DFT results

Cu2InAlS4 in I-42m, Pb substituting for Cu, 1 in 8 | WC | calculated largest energy gap near the Fermi level 0.523 eV | calculated HOMO-LUMO energy gap ΔE_HL 0.000 eV